amorphous InGaZnO4, O atom (bonded to 1 In, 1 Ga and 1 Zn; 3.05 Å from the defect) at interstitial H (charge -1; as H on metal; nearest metals Zn at 1.6 Å, Zn at 1.7 Å, Ga at 2.5 Å, Ga at 2.8 Å and In at 3.5 Å) by HSE06 on r²SCAN geometries (remark: such values missed their lab check; a learned potential made the glass; usually not the lowest form at this charge; includes a lasting rearrangement of the glass) → ¹⁷O quadrupolar coupling constant C_Q 3.94 MHz
amorphous In-Ga-Zn-O (In:Ga:Zn = 1:2:1), O atom (bonded to 4 Zn; 2.70 Å from the defect) at interstitial H (charge -1; as a hydroxyl; nearest metals Zn at 2.4 Å, Ga at 2.5 Å, Zn at 2.6 Å, Ga at 2.7 Å and Zn at 2.7 Å) by HSE06 on r²SCAN geometries (remark: such values missed their lab check; a learned potential made the glass; it may ionize in a larger cell; metals trap two of the electrons, and in HSE06 such forms are almost never as stable as charge +1; the sign means little, as η is near 1) → ¹⁷O quadrupolar coupling constant C_Q 1.70 MHz